| crystal | symmetry | system | method | result |
|---|---|---|---|---|
| BaIr2Ge2 | I4/mmm | 193Ir Mössbauer spectrum | r²SCAN | quadrupole splitting (Ir) 1.63 mm/s; field gradient Vzz (Ir) 10.6 ×10²¹ V/m²; field gradient's asymmetry (Ir) 0.00 |
| Sc6IrPd5 | Cmmm | 193Ir Mössbauer spectrum | r²SCAN | quadrupole splitting (Ir) -0.29 mm/s; field gradient Vzz (Ir) -1.72 ×10²¹ V/m²; field gradient's asymmetry (Ir) 0.79 |
| AuBaF6 | P-1 | Au-197 Moessbauer spectrometry | r²SCAN | quadrupole splitting (Au) -2.63 mm/s; field gradient Vzz (Au) -24.7 ×10²¹ V/m²; field gradient's asymmetry (Au) 0.12 |
| AuBaF4 | I4/mcm | Au-197 Moessbauer spectrometry | r²SCAN | quadrupole splitting (Au) 0.30 mm/s; field gradient Vzz (Au) 2.77 ×10²¹ V/m²; field gradient's asymmetry (Au) 0.34 |
| Al3AuY | Pnma | Au-197 Moessbauer spectrometry | r²SCAN | quadrupole splitting (Au) 0.88 mm/s; field gradient Vzz (Au) 8.26 ×10²¹ V/m²; field gradient's asymmetry (Au) 0.03 |
| Ir2La2Si | C2/c | Ir-193 Moessbauer spectrometry | r²SCAN | quadrupole splitting (Ir) 6.98 mm/s; field gradient Vzz (Ir) 44.1 ×10²¹ V/m²; field gradient's asymmetry (Ir) 0.41 |
| Zn2Au3Pd3 | P-62m | Au-197 Moessbauer spectrometry | r²SCAN | quadrupole splitting (Au) -0.72 mm/s; field gradient Vzz (Au) -6.82 ×10²¹ V/m²; field gradient's asymmetry (Au) 0.06 |
| IrO5P | C2/c | Ir-193 Moessbauer spectrometry | r²SCAN | quadrupole splitting (Ir) 2.76 mm/s; field gradient Vzz (Ir) 16.7 ×10²¹ V/m²; field gradient's asymmetry (Ir) 0.66 |